{"formula": "B1 MgO", "case": "Li-on-Mg substitution (Li_Mg), charge 0, spin 1/2, about C4v symmetry, nucleus: O with 6 Mg at 2.08 to 2.14 Å, 2.94 Å from the atom with the most spin, mean of 4 alike", "xc": "r²SCAN on HSE06 geometries", "remark": "HSE06, which gave the structure, may spread the hole too far", "¹⁷O CQ [MHz]": -0.74, "N↑ − N↓ in the atom's Voronoi cell [electrons]": 0.037}
{"formula": "α-Al2O3", "sg": "R-3c", "case": "Ga on Al's site next to a vacancy of Al, charge -1, spin 1, about C1 symmetry, nucleus: O with 3 Al at 1.87 to 1.99 Å, with the most spin", "xc": "r²SCAN on HSE06 geometries", "¹⁷O CQ [MHz]": -11.1, "N↑ − N↓ in the atom's Voronoi cell [electrons]": 0.703}
{"formula": "m-HfO₂", "case": "complex formed by a Ba-on-Hf substitution and F in an interstitial position (Ba_Hf–Fᵢ), charge 0, spin 1/2, about C1 symmetry, nucleus: O with 1 O at 1.45 Å, 2 Hf at 2.09 to 2.77 Å and 1 Ba at 2.70 Å, part of the defect, 4.78 Å from the atom with the most spin", "xc": "r²SCAN on HSE06 geometries", "remark": "a lower, rearranged state exists", "¹⁷O CQ [MHz]": -19.9, "N↑ − N↓ in the atom's Voronoi cell [electrons]": 0.009}
{"formula": "tetragonal HfSiO₄", "sg": "I4₁/amd, no. 141", "case": "complex formed by a Ti-on-Hf substitution and an O vacancy (Ti_Hf–V_O), charge +1, spin 1/2, about Cs symmetry, nucleus: O with 1 Si at 1.65 Å, 1 Hf at 2.19 Å and 1 Ti at 2.19 Å, 2.19 Å from the atom with the most spin", "xc": "r²SCAN on HSE06 geometries", "remark": "the sign means little, as η is near 1", "¹⁷O CQ [MHz]": 3.50}